{"compound": "extra Ag atom in organosilicate low-k glass (SiCOH) with one methyl group bonded to each Si", "system": "net charge 0, mean of the cells", "method": "r2SCAN", "remark": "the glass is a bond-switching model", "Bader charge of Ag at the highest-energy point of the migration path [e]": 0.10, "total spin magnetic moment at the top of the migration barrier [μ_B]": 1, "closest-atom distance from Ag in the transition-state configuration for migration [Å]": 2.43, "deformation energy of the glass at the diffusion transition state [eV]": 0.26}